First-principles data

Within r2SCAN+rVV10, Ba2YSe3 (space group C2/m) is found to have a unscreened plasma energy of free electrons of 3.22 eV, a lowest plasmon of 1.53 eV, a width of clear window above plasmon of 1.74 eV, a sunlight absorbed by an opaque piece of 65 %, a daylight through a 10 nm film of 93 % and a width of hyperbolic range of 0.00 eV.

Ca2Pt3As (space group R-3m) was studied in DFT-r2SCAN, where its unscreened plasma energy of free electrons equals 5.35 eV, its least unscreened plasma energy over polarisations equals 4.25 eV, its lowest plasmon equals 12.18 eV, its plasmonic quality −ε1/ε2 at 633 nm equals 0.59, its sunlight absorbed by an opaque piece equals 32 % and its daylight through a 10 nm film equals 33 %.

Within DFT-r2SCAN, AgAu6Ge (space group P4/mmm) is found to have a unscreened plasma energy of free electrons of 5.80 eV, a plasmonic quality −ε1/ε2 at 633 nm of 0.93, a sunlight absorbed by an opaque piece of 28 %, a daylight through a 10 nm film of 31 %, a width of hyperbolic range of 0.00 eV and a mean interband ε2 from 800 to 2500 nm of 57.

Within DFT-r2SCAN, CaAgGe (space group Imm2) is found to have a unscreened plasma energy of free electrons of 3.11 eV, a least unscreened plasma energy over polarisations of 2.91 eV, a lowest plasmon of 12.09 eV, an interband onset of 0.34 eV, a sunlight absorbed by an opaque piece of 53 % and a daylight through a 10 nm film of 17 %.